DFT results

RPBE gives diffusion of the pair of substitutional Sn and a vacancy on Si sites along the (131) twin boundary in C54 TiSi2 (with a the shortest axis and c the longest) (remark: not checked against measurements) a segregation energy from the same defect in bulk TiSi2 (negative if bound) of -1.32 eV.